WMoO6 in Amm2 by r²SCAN (remark: signs depend on the cell's orientation) => electro-optical coefficient r33 -1.80 pm/V, electro-optical coefficient r51 1.32 pm/V, electro-optical coefficient r23 -1.04 pm/V, electro-optical coefficient r42 -1.01 pm/V, electro-optical coefficient r13 -0.24 pm/V
Te2SeO7 in Pmn21 by r2SCAN and r2SCAN+rVV10 (remark: signs depend on the cell's orientation) => electro-optical coefficient r33 6.20 pm/V, electro-optical coefficient r51 4.99 pm/V, electro-optical coefficient r23 -1.85 pm/V, electro-optical coefficient r13 1.22 pm/V, electro-optical coefficient r42 -1.11 pm/V
BaAl(BO3)F2 in P-62c by r²SCAN (remark: signs depend on the cell's orientation) => electro-optical coefficient r11 -1.18 pm/V
RhPS in P213 by r²SCAN (remark: signs depend on the cell's orientation) => electro-optical coefficient r41 -0.08 pm/V
BaSrBiSbO6 in R3 by r²SCAN (remark: signs depend on the cell's orientation) => electro-optical coefficient r33 -3.15 pm/V, electro-optical coefficient r41 -1.60 pm/V, electro-optical coefficient r22 -1.58 pm/V, electro-optical coefficient r51 0.92 pm/V, electro-optical coefficient r11 0.77 pm/V, electro-optical coefficient r13 -0.73 pm/V
zinc blende InP by r2SCAN and r2SCAN+rVV10 (remark: signs depend on the cell's orientation) => electro-optical coefficient r41 -2.42 pm/V
half-Heusler ScRhTe by r²SCAN (remark: signs depend on the cell's orientation) => electro-optical coefficient r41 5.49 pm/V
LaMgON in Pca21 by r²SCAN (remark: signs depend on the cell's orientation) => electro-optical coefficient r13 3.50 pm/V, electro-optical coefficient r51 3.19 pm/V, electro-optical coefficient r33 2.99 pm/V, electro-optical coefficient r23 2.52 pm/V, electro-optical coefficient r42 0.38 pm/V
Tl2ZnI4 in P21 by r2SCAN and r2SCAN+rVV10 (remark: signs depend on the cell's orientation) => electro-optical coefficient r22 8.21 pm/V, electro-optical coefficient r32 -7.10 pm/V, electro-optical coefficient r43 -3.93 pm/V, electro-optical coefficient r12 -3.58 pm/V, electro-optical coefficient r61 -2.55 pm/V, electro-optical coefficient r52 0.75 pm/V
weberite-type Ho3TaO7 by r²SCAN (remark: signs depend on the cell's orientation) => electro-optical coefficient r41 0.72 pm/V, electro-optical coefficient r63 -0.52 pm/V, electro-optical coefficient r52 0.07 pm/V
RbB3O5 in P212121 by r²SCAN (remark: signs depend on the cell's orientation) => electro-optical coefficient r52 -0.57 pm/V, electro-optical coefficient r63 -0.45 pm/V, electro-optical coefficient r41 -0.44 pm/V
La3Y13O24 in C2 by r²SCAN (remark: signs depend on the cell's orientation) => electro-optical coefficient r52 0.00 pm/V, electro-optical coefficient r63 0.00 pm/V